DFT results

| Formula | Space group | Case | Theory | Remark | Defect–dislocation binding energy at EF = EV + 0.24 eV, positive for attraction [eV] | Defect–dislocation binding energy at EF = EV + 0.37 eV, positive for attraction [eV] |
|---|---|---|---|---|---|---|
| GaAs | F4̄3m, no. 216 | Ni interstitial at the As-core Lomer dislocation, Burgers vector 1/2⟨110⟩, line along ⟨110⟩, glide plane (001), core structure: 5/7 ring, one defect per 16.0 Å of line | DFT-r2SCAN | this method missed its lab check in Si; the crystal between the cell's cores is strongly sheared | 0.64 | 0.64 |